Calculated properties

formula; symmetry; functional; remark; E_f [eV per atom]
YK2BiSeS3; Pm; DFT-r2SCAN; -; -1.6
tetragonal VAgGa; #129; vdW-DF2; doubtful: it includes the strain energy of another functional's geometry; 0.1
monoclinic Sb2O2Se; #11; MACE-MPA-0+D3(BJ) (machine-learned potential); -; -1.0
Cu3VS3Se; R3m; DFT-PBEsol; -; -0.6
tetragonal Ta2PdAu3; #99; DFT-HSE06; -; -0.2
tetragonal Sc2ZrGaO; #123; r²SCAN+D3(BJ)-ATM; -; -1.6
tetragonal Cs2CaCl4; #139; DFT-r2SCAN; -; -2.5
monoclinic HgPSeS2; #12; PET-OMAD-S+D3(BJ) (machine-learned potential); -; -0.2
cubic GaNbO4; #216; WC; -; -2.2
cubic Cs2SrCaI6; #225; DFT-r2SCAN; -; -2.0
rhombohedral Zn2Ni3As; #166; mBEEF; doubtful: it includes the strain energy of another functional's geometry; -0.2
MoIr; Amm2; vdW-DF-C09; doubtful: it includes the strain energy of another functional's geometry; -0.2